| Compound | Space group | System | Theory | Remark | Result |
|---|---|---|---|---|---|
| Zr2LaNaO6 | Imm2, #44 | sheared by +3.6% between the [010] and [001] axes | DFT-PBE | - | mean distance to the nearest neighbour 2.155 Å; shortest distance from La to its first shell of neighbours 2.366 Å; longest distance from La to its first shell of neighbours 2.471 Å |
| ordered In0.25Al0.75As | Pm, #6 | keeping the GaAl3As4 lattice | DFT-PBE | - | mean distance to the nearest neighbour 2.458 Å; mean distance from the In site to its 4 nearest neighbours 2.592 Å |
| cuprite-type Ag2O | - | sheared by +3.6% between the [001] and [110] axes | DFT-PBEsol | - | mean distance to the nearest neighbour 2.038 Å; shortest distance from Ag to its first shell of neighbours 2.037 Å; longest distance from Ag to its first shell of neighbours 2.041 Å |
| In2PAs | P-4m2 | +6.75% shear strain between [001] and [100] | DFT-PBEsol | - | mean distance to the nearest neighbour 2.560 Å; shortest distance from As to its first shell of neighbours 2.595 Å; longest distance from As to its first shell of neighbours 2.653 Å |
| Ge3Si2C3 | Pm | +2.4% biaxial strain in the (100) plane, other dimensions held | DFT-PBEsol | - | mean distance to the nearest neighbour 1.880 Å; shortest distance from C to its first shell of neighbours 1.559 Å; longest distance from C to its first shell of neighbours 2.075 Å |
| Ti3P2S3 | P-62m, #189 | -1.5% biaxial strain parallel to (0001), zero out-of-plane strain | DFT-PBE | - | mean distance to the nearest neighbour 2.416 Å; shortest distance from P to its first shell of neighbours 2.659 Å; longest distance from P to its first shell of neighbours 2.659 Å |
| Mo2Ta2S5Se3 | Pm, #6 | sheared by +1.5% between the [100] and [010] axes | PBE+D3(BJ) | - | mean distance to the nearest neighbour 2.450 Å; shortest distance from Ta to its first shell of neighbours 2.426 Å; longest distance from Ta to its first shell of neighbours 2.588 Å |
| HfWN2 | P-6m2 | on the lattice of TiWN2 | DFT-PBEsol | - | mean distance to the nearest neighbour 2.123 Å; mean distance from the Hf site to its 6 nearest neighbours 2.218 Å |
| fluorite-type SnO2 | Fm-3m | - | DFT-PBEsol | doubtful | mean distance to the nearest neighbour 2.205 Å; lattice constant a 5.092 Å; mean distance from the Sn site to its 8 nearest neighbours 2.205 Å |
| NiPt2Re | P4/mmm, #123 | keeping the FePt2Ni lattice | DFT-PBEsol | - | mean distance to the nearest neighbour 2.632 Å; mean distance from the Re site to its 12 nearest neighbours 2.653 Å |
| ordered AlP0.5As0.5 | P3m1, #156 | sheared by +3.6% between the [1-100] and [0001] axes | DFT-PBEsol | - | mean distance to the nearest neighbour 2.392 Å; shortest distance from As to its first shell of neighbours 2.425 Å; longest distance from As to its first shell of neighbours 2.464 Å |
| TiS2 | - | atomically thin sheet, keeping the SnS2 lattice | DFT-PBE | - | mean distance to the nearest neighbour 2.497 Å; height between the outermost atoms 2.596 Å; mean distance from the Ti site to its 6 nearest neighbours 2.497 Å |